compound  system  theory  remark  vertical emission energy for radiative hole capture at charge state -2 [eV]  optical ionization energy (vertical) for hole detrapping from charge -1 [eV]
monoclinic hafnium(IV) oxide  defect pair of La on the Hf site and an interstitial H atom, spin magnetic moments of 1 and 0 μB in charge states -1 and -2, respectively, metastable in charge state -1  hybrid DFT (HSE06)  one charge is never the lowest (negative U); the host also self-traps holes; such energies were too low in their lab check  0.94  4.58